Calculated properties

Crystal & Space group & Functional & Remark & Calculated energy gap [eV] & expt. \\
\hline
CrNiRuGa & F-43m & r2SCAN & - & 0.0 & - \\
Mg3CuCl8 & C2/m & HSE06 & - & 2.8 & - \\
Ca2PtZn4Ge3 & P-4m2 & r2SCAN & - & 0.0 & - \\
Cs3Pb2MgBr9 & P-3m1 & HSE06 & - & 3.5 & - \\
FePd14Pt & Amm2 & HSE06 & - & 0.0 & - \\
Ni2AgI6 & P-31m & r2SCAN+U+rVV10 & - & 0.0 & - \\
CuPdSr & P-6m2 & r2SCAN & - & 0.0 & - \\
ZnRb6Te4 & P6_3mc & r2SCAN+rVV10 & - & 1.7 & - \\
C3H8CaNO7P & P2_1 & HSE06 & - & 6.7 & - \\
Ba2CdZnO2Te2 & P3m1 & r2SCAN+rVV10 & - & 2.2 & - \\
Zr2CrCaN4 & Cmcm & r2SCAN & - & 0.0 & - \\
PuYSrO6 & P-31c & r2SCAN+U & - & 2.2 & - \\
Pd5YCa4 & P4/mmm & r2SCAN & - & 0.0 & - \\
FeRbFr2F6 & Fm-3m & r2SCAN+U & - & 3.9 & - \\
As10Te3 & R-3m & HSE06 & - & 0.0 & - \\
CuLiCs2F6 & P-3m1 & HSE06 & - & 4.2 & - \\
KVS2O8 & C2/m & GW (G0W0 from r2SCAN) & - & 3.2 & - \\
InLa2Rb3O6 & C2/m & HSE06 & - & 4.2 & - \\
HfZrRh2Sb2 & Pm & r2SCAN & - & 1.3 & - \\
La4GeTeSe2 & P2/m & r2SCAN+rVV10 & - & 0.0 & - \\
Mg2TeSe & R-3m & HSE06 & - & 1.2 & - \\
CuCeOTe & P2_1/m & r2SCAN & - & 0.4 & - \\
FrHg3F9 & P6/mmm & HSE06 & - & 0.0 & - \\
cubic Dy2O3 & - & HSE06 & 4f levels left out & 5.5 & band gap = 4.9 eV \\